VNb2O6 (space group P42/mnm, tetragonal)
functional: an independent-particle absorption spectrum (r2SCAN, shifted to HSE06's gap)
remark: by direct transitions alone, 0.05 eV above the indirect gap
E(α = 1 μm⁻¹): 0.80 eV

MnY2O5 (space group C2/m, monoclinic)
functional: DFT (PBEsol)
net spin moment: 0.00 μ_B/atom

PrBO3 (space group P-1, triclinic)
functional: first-order quasi-harmonic phonons in HSE06 (with r2SCAN's k-mesh correction)
mean atomic volume at 300 K from the HSE06 hybrid functional with lattice vibrations included: 12.91 Å^3/atom
absolute ratio of negative- to positive-Grüneisen mode contributions to thermal expansion at 300 K (HSE06): 1 %

Cd2P2Se6 (space group R-3, rhombohedral)
functional: rev-vdW-DF2
computed direct band gap: 1.26 eV

LaSbSiO6 (space group P-6c2, hexagonal), temperature: 300
functional: Boltzmann equation in PET-MAD, on a structure that the potential relaxed and DFT didn't
MLIP-BTE ⟨κ_lat⟩ at 300 K: 11.26 W/(m K)
lattice thermal conductivity along the most conductive direction at 300 K from the Boltzmann transport equation with a machine-learned potential: 11.45 W/(m K)
lowest principal lattice thermal conductivity (LTC) at 300 K from a phonon BTE calculation with a machine learning potential (MLP): 10.87 W/(m K)
ratio of maximum to minimum directional lattice thermal conductivity at 300 K from the Boltzmann transport equation with a machine learning interatomic potential: 1.05
average isotopically pure lattice thermal conductivity at 300 K (BTE, machine-learning potential): 11.29 W/(m K)
mean relative phonon linewidth at 300 K (BTE, machine-learning potential): 0.95 %

SnPrKSe3(0001) surface (space group P3m1, trigonal)
functional: r2SCAN+rVV10
surface energy σ: 0.36 J/m2

ordered Sr0.5Ca0.5O2 (space group C2, monoclinic)
functional: DFT (r2SCAN)
net spin moment: 0.00 μ_B/atom

Y2Si9O2 (space group P-3m1), temperature: 300
functional: Boltzmann equation in PET-MAD, on a structure that the potential relaxed and DFT didn't
MLIP-BTE ⟨κ_lat⟩ at 300 K: 21.07 W/(m K)
average isotopically pure lattice thermal conductivity at 300 K (BTE, machine-learning potential): 22.22 W/(m K)
mean relative phonon linewidth at 300 K (BTE, machine-learning potential): 0.63 %
relative coherence contribution to the lattice thermal conductivity at 300 K (BTE, machine-learned potential): 2.87 %
4-phonon scattering normalised by total scattering for heat-transporting modes at 300 K (phonon Boltzmann equation, MLFF): 5.7 %
phonon mean-free-path at a normalised accumulated thermal conductivity of 0.5 at 300 K (Peierls–Boltzmann equation, ML interatomic potential): 45.7 nm